HfMn4As2 in P42/mnm, No. 136, (100)-oriented surface, 3.5 Å thick film
functional: HSE
remark: doubtful: it includes the strain energy of another functional's geometry
specific surface energy: 0.30 J m-2

Al2V2O7 in C2/c, (001) surface, 14.5 Å film
functional: r²SCAN+D3(BJ)-ATM
specific surface energy: 1.39 J m-2

Hg3ZnTe4 in I-42m, (100) surface, 16.0 Å film
functional: r²SCAN+D3(BJ)-ATM
remark: doubtful: it includes the strain energy of another functional's geometry
specific surface energy: 0.49 J m-2

ScAgCuIn in F-43m, (110) surface, 13.8 Å film
functional: HSE12
remark: doubtful: it includes the strain energy of another functional's geometry
specific surface energy: 1.30 J m-2

Cs2CuAuCl2Br4 in I4/mmm, No. 139, (100)-oriented surface, 7.5 Å thick film
functional: r²SCAN
specific surface energy: 0.15 J m-2

Ti6Ta2Mo in P-3, (11-20) surface, 15.7 Å film
functional: EAM (force field)
remark: doubtful
specific surface energy: 1.60 J m-2

AgCuAl4 in P3m1, No. 156, (11-20)-oriented surface, 8.5 Å thick film
functional: EAM (force field)
specific surface energy: 1.14 J m-2

MnNiSn in P63/mmc, No. 194, (11-20)-oriented surface, 6.5 Å thick film
functional: HSE
remark: doubtful: it includes the strain energy of another functional's geometry
specific surface energy: 1.08 J m-2

Au3AgIn5 in I-4m2, No. 119, (100)-oriented surface, 4.6 Å thick film
functional: PET-OMat-S (machine-learned potential)
specific surface energy: 0.46 J m-2

TiTaPtAl3 in Amm2, (110) surface, 8.2 Å film
functional: r²SCAN
specific surface energy: 2.15 J m-2

RbNa5As2 in Immm, (010) surface, 4.5 Å film
functional: MACE-MPA-0 (machine-learned potential)
specific surface energy: 0.20 J m-2

Y3ZnGa2 in P-3m1, No. 164, (10-10)-oriented surface, 4.3 Å thick film
functional: GGA-PBEsol
specific surface energy: 1.27 J m-2

PdAuAgCu in P4mm, No. 99, (110)-oriented surface, 8.1 Å thick film
functional: LDA
remark: doubtful: it includes the strain energy of another functional's geometry
specific surface energy: 1.76 J m-2

MgCd2Se3 in C2/m, No. 12, (100)-oriented surface, 11.8 Å thick film
functional: GGA-PBEsol
specific surface energy: 0.63 J m-2

ZnBi2F8 in C2/m, (010) surface, 3.7 Å film
functional: GGA-PBEsol
specific surface energy: 0.36 J m-2

In2Ga2N3As in P3m1, No. 156, (11-20)-oriented surface, 8.9 Å thick film
functional: SevenNet-0 (machine-learned potential)
specific surface energy: 0.44 J m-2

indium bismuthide in P-6m2, No. 187, (11-20)-oriented surface, 12.0 Å thick film
functional: optPBE-vdW
remark: doubtful: it includes the strain energy of another functional's geometry
specific surface energy: 0.48 J m-2

Mg2NiAg in P4/mmm, No. 123, (110)-oriented surface, 19.5 Å thick film
functional: GGA-PBEsol
specific surface energy: 1.16 J m-2

CaSc4Zn5 in P4/mmm, No. 123, (101)-oriented surface, 9.9 Å thick film
functional: HSE
remark: doubtful: it includes the strain energy of another functional's geometry
specific surface energy: 1.40 J m-2

Sr2AsCl in R-3m, No. 166, (11-20)-oriented surface, 11.1 Å thick film
functional: r²SCAN+D3(BJ)+SOC
remark: doubtful: it includes the strain energy of another functional's geometry
specific surface energy: 0.84 J m-2

HgZn3S3Se in R3m, No. 160, (11-20)-oriented surface, 3.9 Å thick film
functional: HSE
specific surface energy: 0.24 J m-2

Ti6MoCo5 in Cmmm, No. 65, (010)-oriented surface, 12.5 Å thick film
functional: EAM (force field)
specific surface energy: 1.62 J m-2

InMnF3 in C2/m, (100) surface, 21.6 Å film
functional: GGA-PBEsol
remark: not the ground state
specific surface energy: 0.19 J m-2

Sr5Ca2 in C2/m, No. 12, (001)-oriented surface, 9.1 Å thick film
functional: GGA-PBEsol
specific surface energy: 0.48 J m-2